Computed values

monoclinic hafnium dioxide [P2₁/c, monoclinic], Lu atom occupying a Hf lattice site next to a Lu atom occupying a Hf lattice site (Lu_Hf–Lu_Hf), net spin moment: 1 μB for charge -1, 0 μB for charge -2, metastable defect configuration for charge -2 by HSE06 (remark: one charge is never the lowest (negative U); the pair isn't bound at some charges) → mass-weighted displacement ΔQ between the charge states (-1/-2) 3.39 amu^½ Å, largest displacement of an atom between the charge states (-1/-2) 0.18 Å
monoclinic zirconium oxide [P2₁/c, monoclinic], Sn atom occupying a Zr lattice site (Sn_Zr), total magnetization (μB): 0 for q = 0, 1 for q = -1 by r2SCAN (remark: one charge is never the lowest (negative U)) → mass-weighted displacement ΔQ between the charge states (0/-1) 1.66 amu^½ Å, largest displacement of an atom between the charge states (0/-1) 0.16 Å
4H-carborundum [P6₃mc, hexagonal], F interstitial next to a Mg atom occupying a Si lattice site (Fᵢ–Mg_Si), Si_h site, net magnetic moment 1 μB when the charge is -2 and 0 μB when it is -3 by r2SCAN (remark: one charge is never the lowest (negative U); the pair isn't bound at some charges) → mass-weighted displacement ΔQ between the charge states (-2/-3) 1.28 amu^½ Å, largest displacement of an atom between the charge states (-2/-3) 0.17 Å
hafnium zirconate (HfZrO₄) [Pc, monoclinic], Zn atom occupying a Hf lattice site (Zn_Hf), total magnetization (μB): 0 for q = 0, 1 for q = -1 by HISS (remark: one charge is never the lowest (negative U)) → mass-weighted displacement ΔQ between the charge states (0/-1) 6.23 amu^½ Å, largest displacement of an atom between the charge states (0/-1) 1.07 Å